- Cl$_{4}$CsLiPb (P2$_{1}$/m, #11): r2SCAN+rVV10 shifted to the HSE06 gap E$_{onset}$ (direct absorption, α = 1/μm) 5.06 eV, computed absorption onset relative to the band gap 0.11 eV, E$_{onset}$ (direct absorption, α = 10/μm) 5.18 eV, direct absorption coefficient at 589 nm 0.00 per μm, ideal solar cell efficiency η (thickness L = 0.5 μm, direct absorption) 0.0 %
- AlGe$_{2}$MgY (P3m1, #156): DFT (r2SCAN) (remark: metallic, and in good metals electrons carry most of the heat) electronic thermal conductivity LσT at 300 K (Wiedemann–Franz) 12 W/m-K, ratio of bulk modulus to shear modulus 1.38, compressional wave velocity 5.70 km/s, transverse elastic wave velocity v$_{t}$ 3.46 km/s, average sound velocity 3.82 km/s, Debye temperature θ$_{D}$ 408 K, κ$_{ph}$,min 0.90 W/m-K
- BaBiLaO$_{6}$Sr (P222, #16): DFT (r2SCAN) minimum Bi–O interatomic distance 2.10 Å, minimum La–O interatomic distance 2.35 Å, minimum Sr–O interatomic distance 2.52 Å, minimum Ba–O interatomic distance 2.71 Å
- La$_{2}$SiZn (Fm$\bar{3}$m, #225): DFT (r2SCAN) number of electrons in occupied 5d states per La atom 2.4, lanthanum 5d band centre (filled states only, Fermi level at zero) -2.00 eV, number of electrons in occupied 4f states per La atom 0.2, lanthanum 4f band centre (filled states only, Fermi level at zero) -1.24 eV, number of electrons in occupied 3d states per Zn atom 9.9, zinc 3d band centre (filled states only, Fermi level at zero) -7.48 eV
- Ga$_{12}$Mn (Im$\bar{3}$m, #229): DFT (r2SCAN) computed E$_{gap}$ 0.0 eV
- AtNSr$_{2}$ (R$\bar{3}$m, #166): r2SCAN+rVV10 shifted to the HSE06 gap computed absorption onset relative to the band gap 0.16 eV, E$_{onset}$ (direct absorption, α = 10/μm) 3.22 eV, direct absorption coefficient at 589 nm 0.00 per μm, ideal solar cell efficiency η (thickness L = 0.5 μm, direct absorption) 9.8 %
- CsKLiBi (R3m): r2SCAN+rVV10 shifted to the HSE06 gap refractive index for 589 nm light polarised normal to the c axis 3.42, refractive index n$_{c}$ at 589 nm 2.83
- NbZn$_{2}$ (P6$_{3}$/mmc, #194): DFT (r2SCAN) compression modulus 155 GPa
- HfNiIrPt (Pmmm): DFT (r2SCAN) imaginary dielectric function ε$_{2}$ (interband only) at 0.5 eV 16, imaginary dielectric function ε$_{2}$ (interband only) at 0.75 eV 21, imaginary dielectric function ε$_{2}$ (interband only) at 1 eV 27, imaginary dielectric function ε$_{2}$ (interband only) at 1.25 eV 27, imaginary dielectric function ε$_{2}$ (interband only) at 1.5 eV 23, imaginary dielectric function ε$_{2}$ (interband only) at 2 eV 24
- In$_{3}$PdPt$_{2}$Zr$_{3}$ (P$\bar{6}$2m, #189): DFT (r2SCAN) colour parameter L* 80, CIE a* -3, b* coordinate in CIELAB colour space 7, CIELAB chroma C* 7
- Cu$_{4}$NbRu (F$\bar{4}$3m, #216): DFT (r2SCAN) first-neighbor distance r(Cu–Cu) 2.37 Å, minimum Nb–Cu interatomic distance 2.78 Å, minimum Ru–Cu interatomic distance 2.78 Å
- Nb$_{6}$Pt$_{5}$Rh (Immm, #71): DFT (r2SCAN) free-carrier plasma energy without interband screening 6.31 eV, minimum unscreened plasma energy over polarizations 6.14 eV, lowest volume plasmon energy E$_{p}$ 13.40 eV, plasmonic FOM (−Re ε/Im ε) at 633 nm 0.21, solar absorptance at zero transmittance 36 %, daylight transmittance of a 10 nm film 14 %
- Au$_{4}$Ge$_{3}$La$_{2}$Mg (P$\bar{4}$m2, #115): DFT (r2SCAN) imaginary dielectric function ε$_{2}$ (interband only) at 0.5 eV 57, imaginary dielectric function ε$_{2}$ (interband only) at 0.75 eV 39, imaginary dielectric function ε$_{2}$ (interband only) at 1 eV 27, imaginary dielectric function ε$_{2}$ (interband only) at 1.25 eV 19, imaginary dielectric function ε$_{2}$ (interband only) at 1.5 eV 17, imaginary dielectric function ε$_{2}$ (interband only) at 2 eV 18
- Ag2TeS3 (Cc): hybrid DFT (HSE06) computed E$_{g}$^dir 2.27 eV, computed E$_{gap}$ with SO coupling 2.23 eV, computed minimum direct band gap with spin-orbit coupling 2.23 eV
- GdY15O24 (C2): DFT (r2SCAN) magnetic moment per atom 0.2 μB per atom
- Cr$_{5}$KS$_{8}$ (C2/m, #12): r2SCAN shifted to the HSE06 gap principal refractive index at 589 nm (32° from a) 3.26, principal index of refraction at λ = 589 nm with vibration direction 47° from c 3.31, n (E ∥ b, λ = 589 nm) 3.50